DFT results

With hybrid DFT (HSE06), we obtain for GaNi₂ZrHfSb [Fdd2] a mean distance from Hf to its 10 nearest neighbours of 2.819 Å.